DFT results

NbBaF7(10-1) slab (P2_1/m), terminated by F over 2 F, from the bulk band edges; DFT (r2SCAN); ionization energy 9.7 eV
hexagonal Sr$_5$As$_3$H(10$\bar{1}$0) surface (P6$_3$/mcm, hexagonal), top layer As, then Sr, from the bulk band edges; hybrid DFT (HSE06); ionization energy 4.0 eV
tungstenite (tungsten disulfide) (P6$_3$/mmc, hexagonal), hydrogen atom occupying a sulfur lattice site, in the growth limit that most favours this defect; r2SCAN+rVV10 with HSE06 band edges; defect formation enthalpy with the Fermi energy at midgap 2.38 eV
tetragonal SrNi$_2$V$_2$O$_8$(100) surface (I4$_1$cd, tetragonal), top layer V, then O; r2SCAN+U; surface energy γ 1.3 J/m2
alpha-AlF3 (R-3c), Be on Al's site; hybrid DFT (HSE06) (remark: further charges may be stable); luminescence band width at room temperature for capture of an electron by the defect with charge 0 1.13 eV
orthorhombic Y$_2$PdCuAl$_4$(001) surface (Amm2, orthorhombic), top layer Y, then 2 Al and Pd; DFT (r2SCAN); work function φ 2.9 eV
orthorhombic TlLaGeSe$_4$ (Pbca, orthorhombic), antimony atom occupying a germanium lattice site, in the growth limit that most favours this defect; r2SCAN+rVV10 with HSE06 band edges (remark: further charges may be stable); energy of formation for net charge +1 with the electron chemical potential at the VBM 0.05 eV; energy of formation for net charge 0 with the electron chemical potential at the VBM 1.20 eV; energy of formation for net charge -1 with the electron chemical potential at the VBM 2.22 eV
orthorhombic C$_{12}$H$_8$Br$_2$FeN$_4$(010) surface (Pnnm, orthorhombic), top layer N, then H, from the bulk band edges; hybrid DFT (HSE06); CBM depth below vacuum 3.9 eV
V6MnGa (Pm-3), (110) surface, ending in half a plane of V over 2 V and MnGa; DFT (r2SCAN); half the trace of the surface stress tensor (tensile positive) 0.2 N/m
triclinic Al$_{17}$O$_{21}$N$_3$ (P1, triclinic), iron atom occupying an aluminum lattice site, 1a site (0.0, 1.0, 0.51), most favorable growth conditions for the defect; r2SCAN with HSE06 band edges; defect formation enthalpy with the Fermi energy at midgap 2.20 eV
cubic cuprous oxide (Cu$_2$O) (Pn$\bar{3}$m, cubic), germanium diffusing interstitially, cuprite, doubly positive; hybrid DFT (HSE06); E$_m$ (3D) 0.38 eV
D03 trimanganese silicide(100) surface, top layer MnSi, then 2 Mn; DFT (r2SCAN); work function φ 3.7 eV
tetragonal Pd$_2$Ag(101) surface (I4/mmm, tetragonal), top layer half a plane of Ag, then Pd; DFT (r2SCAN); perpendicular relaxation of the outermost silver atoms away from the slab's central plane -0.04 Å
lithiowodginite (LiTa$_3$O$_8$), neutral vacancy on the lithium sublattice, Li-rich limit; DFT (r2SCAN); unrelaxed formation energy E$_f$ 6.33 eV; variation of the total magnetic moment 1 μB
monoclinic TiSi$_2$O$_6$(110) surface (C2/c, monoclinic), top layer O, then TiO; DFT (r2SCAN); perpendicular relaxation of the outermost oxygen atoms away from the slab's central plane 0.11 Å
MgCdSi2As4 (I-4), Li on Mg's site, in the growth that favours it most; r2SCAN with HSE06 band edges; energy of formation for net charge 0 with the electron chemical potential at the VBM 1.06 eV; energy of formation for net charge -1 with the electron chemical potential at the VBM 1.09 eV